Computed values

When orthorhombic RuNi2Cu2Al5 in No. 38 is calculated with SevenNet-l3i5 (machine-learned potential), the ΔEf is -0.54 eV/atom.